Computed values

Crystal, Symmetry, System, Method, Remark, Activation energy of diffusion with equilibrium vacancies (Ru-rich) [eV], Activation energy of diffusion with equilibrium vacancies (Al-rich) [eV]
RuAl, Pm-3m, "Mg diffusion via vacancies, on Ru's site, paired with a vacancy of Ru, rich limits set by the pure elements or spontaneous vacancies, ignoring other compounds", PBEsol on r2SCAN geometries, the same calculation in r2SCAN missed its lab check; an upper bound; diffusion in real samples may be far faster, 3.95, 2.69